Computed values

We ran vdW-DF2 on IrAsTe in Pmn21, no. 31 and found that its E_f is -0.28 eV atom⁻¹.